DFT results

Within r2SCAN, PtSi (P63/mmc) is found to have an electronic density of states near the Fermi level (within about 0.2 eV) of 0.318 states/eV per atom, an average band velocity magnitude at EF of 9.719 10⁵ m/s and an energy per atom referenced to the Pnma structure of 97.50 meV per atom.

MoReS2Te2 (P3m1) was studied in LDA, where its electronic density of states near the Fermi level (within about 0.2 eV) equals 0.433 states/eV per atom.